Within r2SCAN meta-GGA, an O atom (bonded to 2 In and 1 Ga; 2.57 Å from the defect) at an O vacancy holding one H (charge -1; as H on metal; the missing O was bonded to 1 In, 1 Ga and 2 Zn; nearest metals In at 1.7 Å, Zn at 2.1 Å, Zn at 2.2 Å, Ga at 2.6 Å and Ga at 3.5 Å) in amorphous In-Ga-Zn oxide (In:Ga:Zn = 1:1:2) (remark: such values missed their lab check; a learned potential made the glass; metals trap two of the electrons, and in HSE06 such forms are almost never as stable as charge +1) is found to have a ¹⁷O C_Q of -5.18 MHz and a ηQ of 0.54.